Mn8N, (111)-oriented slab, about 8 Å thick | r2SCAN (remark: doubtful: the cell isn't fully relaxed) | mean density of states in a window of roughly ±0.2 eV centred on E_F 0.714 states/eV per atom | spin polarization P close to the Fermi level -11.44 % | maximum atom-resolved spin moment 3.726 μB
tetragonal Au4Ag5(100) surface (space group I4/mmm), 8.6 Å film | PBEsol | mean density of states in a window of roughly ±0.2 eV centred on E_F 0.311 states/eV per atom
orthorhombic MoPd2(100) surface (space group Cmcm), 4.1 Å film | r2SCAN | mean density of states in a window of roughly ±0.2 eV centred on E_F 1.248 states/eV per atom
tetragonal Ti4IrAu(110) surface (space group P4/mmm), 4.3 Å film | mTASK | mean density of states in a window of roughly ±0.2 eV centred on E_F 1.076 states/eV per atom
trigonal Y3ZnAl2(10-10) surface (space group P-3m1), 4.4 Å film | LDA | mean density of states in a window of roughly ±0.2 eV centred on E_F 0.919 states/eV per atom
AgTeSe4 (space group P2/c), (110) surface, 7.9 Å film | HSE06 | mean density of states in a window of roughly ±0.2 eV centred on E_F 0.289 states/eV per atom
Pt4NiGa (space group Cmmm) | r2SCAN | mean density of states in a window of roughly ±0.2 eV centred on E_F 0.588 states/eV per atom | spin polarization P close to the Fermi level -27.12 % | maximum atom-resolved spin moment 0.897 μB
Te (space group Pm-3m), (001) surface, 6.5 Å film | HSE06 (remark: doubtful) | mean density of states in a window of roughly ±0.2 eV centred on E_F 0.673 states/eV per atom
monoclinic CuAu2Te4(001) surface (space group C2/m), 12.1 Å film | HSE06 | mean density of states in a window of roughly ±0.2 eV centred on E_F 0.413 states/eV per atom
tetragonal TiMnSb(001) surface (space group P4/nmm), 6.0 Å film | r2SCAN+rVV10 | mean density of states in a window of roughly ±0.2 eV centred on E_F 0.391 states/eV per atom
Nb2WMo (space group F-43m) | PBEsol | mean density of states in a window of roughly ±0.2 eV centred on E_F 0.617 states/eV per atom | Fermi velocity averaged over the Fermi surface 7.770 10⁵ m/s
tetragonal La4AgIn(110) surface (space group P4/mmm), 8.3 Å film | r2SCAN | mean density of states in a window of roughly ±0.2 eV centred on E_F 1.307 states/eV per atom
hexagonal Ti3Sn(10-10) surface, 5.1 Å film | r2SCAN | mean density of states in a window of roughly ±0.2 eV centred on E_F 1.749 states/eV per atom
AuBi, (10-10) film, about 12 Å thick | HISS | mean density of states in a window of roughly ±0.2 eV centred on E_F 0.320 states/eV per atom
WTi3Mo2C6 (space group C2/m), (100) surface, 4.6 Å film | r2SCAN | mean density of states in a window of roughly ±0.2 eV centred on E_F 0.513 states/eV per atom
Nb2Co, (101) film, about 10 Å thick, with Ni for the outermost Co | LDA | mean density of states in a window of roughly ±0.2 eV centred on E_F 1.210 states/eV per atom
orthorhombic Rh2AgZn3(010) surface (space group Cmmm), 19.0 Å film | HSE06 | mean density of states in a window of roughly ±0.2 eV centred on E_F 0.160 states/eV per atom
hexagonal Ti2InN(10-10) surface (space group P6_3/mmc), 7.9 Å film | HSE06 | mean density of states in a window of roughly ±0.2 eV centred on E_F 0.552 states/eV per atom
rhombohedral IrCo2NiGa4 (space group R-3m) | PBEsol | mean density of states in a window of roughly ±0.2 eV centred on E_F 0.495 states/eV per atom | spin polarization P close to the Fermi level -26.03 % | maximum atom-resolved spin moment 0.539 μB
Ti5Ni3 (space group P4/mmm), (110) surface, 6.3 Å film | r2SCAN | mean density of states in a window of roughly ±0.2 eV centred on E_F 1.355 states/eV per atom
orthorhombic Ge3C2(110) surface (space group Imm2), 4.9 Å film | LDA | mean density of states in a window of roughly ±0.2 eV centred on E_F 0.283 states/eV per atom
monoclinic La3NPBi(010) surface (space group P2_1/m), 6.5 Å film | optPBE-vdW | mean density of states in a window of roughly ±0.2 eV centred on E_F 0.468 states/eV per atom
trigonal WCr3Al2C2(11-20) surface (space group P3m1), 7.2 Å film | r2SCAN (remark: doubtful) | mean density of states in a window of roughly ±0.2 eV centred on E_F 0.464 states/eV per atom | spin polarization P close to the Fermi level 42.74 % | maximum atom-resolved spin moment 2.769 μB
monoclinic Ta2CrSe6 (space group C2/m) | HSE06 | mean density of states in a window of roughly ±0.2 eV centred on E_F 0.222 states/eV per atom | spin polarization P close to the Fermi level -45.06 % | maximum atom-resolved spin moment 3.034 μB